DFT results

According to ωB97M-V/SMD//B3LYP-D4, the first intermediate of H₂O₂-mediated aqueous oxidation of the Ge-Se bond in GeH₂(OH)-SeGeH₃, a cluster representing GeSe (3 further explicit waters, etchant at 1 mol/L, multistep oxidation; at this point: with the bond whole after the oxidant has split) has a Wiberg bond index (WBI) for the Ge-Se bond to the departing group of 0.69, an intrinsic atomic orbital (IAO) charge on the Ge center of 0.90 e and a q_IAO(leaving Se) of 0.52 e. At the ωB97M-V/SMD//B3LYP-D4 level, GeH₂(OH)-SeGeH₃(aq) (before reaction begins at the bond denoted by the dash) shows a Wiberg bond index (WBI) for the Ge-Se bond to the departing group of 0.98, an intrinsic atomic orbital (IAO) charge on the Ge center of 0.85 e, a q_IAO(leaving Se) of -0.39 e, an orbital energy of the HOMO of -8.962 eV and an E(LUMO) (may correspond to a diffuse state) of 0.893 eV.